First-principles data

[PET-MAD-S 1.6 (machine-learned potential)] ZnGa2SnAs4 (space group I-42m) (remark: without LO-TO splitting): highest optical phonon frequency at Γ = 250 cm⁻¹
[SevenNet-l3i5 (machine-learned potential)] Hf2TiAlC4 (space group Pmmm) (remark: without LO-TO splitting): highest optical phonon frequency at Γ = 748 cm⁻¹